Simulation summary

r2SCAN meta-GGA predicts that an O atom (bonded to 4 Zn at 1.94 to 2.02 Å) in amorphous In-Ga-Zn oxide (In:Ga:Zn = 2:1:2) (defect-free, quenched sample 5) (remark: such values missed their lab check; a learned potential made the glass) has a quadrupole coupling C_Q of ¹⁷O of -1.98 MHz and a field-gradient asymmetry η of 0.52.

PBEsol on HSE06 geometries gives Na_Mg–Na_Mg in periclase (MgO) (charge -1, spin 1/2, about C2v symmetry, nucleus: Mg with 6 O at 2.07 to 2.19 Å, 4.49 Å from the atom with the most spin, mean of 2 alike) (remark: HSE06, which gave the structure, may spread the hole too far) a quadrupole coupling eQVzz/h of ²⁵Mg of 2.70 MHz and a net spin on the atom (in its Voronoi cell) of 0.001 electrons.

r²SCAN+rVV10//rev-vdW-DF2 predicts that the reaction CH2NCH2* → CH2NCH* + H* on Pt(111) (remark: not checked against measurements) has a reaction energy (each species adsorbed separately) of -0.14 eV.

DD-r²SCAN gives Zn_Ga–Si_Ga in wurtzite GaN (space group P6_3mc) (lowest formation energy configuration for each q) (remark: not checked against measurements) a lowest principal value of the elastic dipole (positive if it expands the crystal) (charge 0) of -5.4 eV, a middle principal value of the elastic dipole (positive if it expands the crystal) (charge 0) of -5.1 eV and a highest principal value of the elastic dipole (positive if it expands the crystal) (charge 0) of -4.2 eV.

HSE06//r²SCAN+rVV10 gives the reaction HCl(g) → HCl(surface, split or whole) on diamond(100)-(2×1), with one H on each dimer atom, after adsorbing 2.0 HCl per nm² (1.01 nm² cell) (remark: r2SCAN+rVV10 missed its lab check on metals; a rebuilt layer, which a real surface needn't reach) a mean reaction energy (from zero up to this coverage) of 0.59 eV and a mean reaction energy (from 1.0 per nm² up to this coverage) of -0.12 eV.

HSE06-D3(BJ)//r²SCAN+rVV10 gives the reaction O-H* + O-Hf(OtBu)3* → (O)2Hf(OtBu)2* + tBuOH (later ligand exchange; following O-H* + Hf(OtBu)4 → O-Hf(OtBu)3* + tBuOH; the grafted Hf is bonded to two O of the surface) on hydroxylated m-HfO2(-111) (2.3 terminal OH nm⁻², 2.3 bridging OH nm⁻²) (1.31 nm² simulation cell) (remark: r2SCAN+rVV10 missed its lab check on barriers; a higher saddle may lie on the way; a lower path may exist; may be largely strain; the saddle may be that of another motion) an activation barrier of 1.50 eV and a reverse barrier (from the adsorbed products) of 0.23 eV.

HSE06 ΔSCF gives an O atom (bonded to 2 Si at 1.66 to 1.85 Å and 1 Ga at 1.93 Å; 4.0 Å from the defect's centre; 0.5 Å into the amorphous SiO2 from the interface) at an O vacancy (charge +2; 1.4 Å into the amorphous SiO2 from the interface) in a stack of GaN(1-100)–SiO2 interface structure (remark: atoms' shifts narrowly missed their lab check; one small model of the interface; not converged with the cell's size) a core-level O 1s binding-energy shift (relative to the mean line inside the amorphous SiO2 without the defect) of 1.18 eV.

RPBE//rev-vdW-DF2 predicts that the reaction Rh(EtCp)(chd)* → Rh(cyclo[C(CHCH3)CHCHCHCH])(chd)* + H* on Rh(111) precovered with 7.6 O per nm² (1.57 nm² cell, chd: 1,3-cyclohexadiene) (remark: the layer has a lower arrangement that the search missed; the barrier may be too high, as the path starts above the reactants' lowest state; counts from the reactant's rearranged layer; the top may be too high, as its layer is in a higher form than the reactant's; the search may have missed a lower arrangement of the layer; it binds differently on the clean surface) has an energy of the transition state less that on the clean surface, both relative to the gas of 0.97 eV.

PBEsol ΔSCF on r²SCAN+rVV10 geometries predicts that a surface Si atom (bonded to Si and 2 Ge, and to C of the adsorbate; 1.5 Å below the adsorbate-free surface's top heavy atom) beside reacted AlEt3 (split into C4H11AlO (with OH from the slab, with no bond to the surface) and C2H5 (on Si)) on Si0.5Ge0.5(100), with OH on each dimer's Si and H on its Ge, on alternate sides of the row (coverage 0.82 per nm²) (remark: its lab check passed, but had no case like this; one random arrangement of the alloy; other products may be lower) has a core-level Si 2p3/2 binding energy (from the vacuum level of the adsorbate-free surface, calibrated to one measured line) of 103.98 eV and a core-level Si 2p3/2 binding-energy shift (relative to the substrate's own line) of 0.22 eV.

ωB97M-V/SMD//B3LYP-D4 gives TS2 for Si–N bond cleavage of Si(NHSiH3)2(NH2)–NHSiH3 by HF2⁻/NH4⁺ in water, a cluster model of Si₃N₄ (3 further explicit waters, etchant at 1 mol/L, its parts already together, associative path; at this point: H transfer) a Si-N Wiberg bond order (bond to the leaving group) of 0.60, an intrinsic atomic orbital charge on the central Si of 1.75 e and an intrinsic atomic orbital charge on the leaving N of -1.04 e.

r²SCAN-D4//ωB97X-D3(BJ) gives the gas-phase oxidative addition Rh(hfac)(CO)2 + H2O → RhH(hfac)(OH)(CO)2 (hfac: hexafluoroacetylacetonate) (remark: the same calculation in ωB97M-V missed its lab check on activation energies) an activation enthalpy at 298 K (from separated reactants, singlet path) of 149.8 kJ/mol.

HSE06-D3(BJ)//r²SCAN+rVV10 predicts that the reaction O-SnCl3* + H2O → O-SnCl2(OH)* + HCl (co-reactant's ligand exchange; following O-H* + SnCl4 → O-SnCl3* + HCl; the grafted Sn is bonded to one O of the surface) on hydroxylated α-cristobalite SiO2(101) (single silanols, 4.9 OH/nm²) (computational cell spanning 1.63 nm^2) (remark: r2SCAN+rVV10 missed its lab check on barriers) has an activation barrier (from the adsorbed state) of 1.01 eV, a transition-state energy (relative to the separated reactants) of -0.03 eV, a reverse barrier (from the adsorbed products) of 0.11 eV and an overall barrier (largest rise from any state to a later one, desorption included) of 1.40 eV.